Simulation summary

Si5GeN8 in Pm, monoclinic, -2.4% biaxial (100) strain at constant perpendicular cell length | GFN1-xTB (tight binding) | direction-averaged hole mass mh (harmonic mean): 1.792 m₀ | energy difference ΔE with respect to the unstrained lattice: 19.03 meV per atom | average in-plane stress (σxx + σyy)/2 (tensile > 0): -11.58 GPa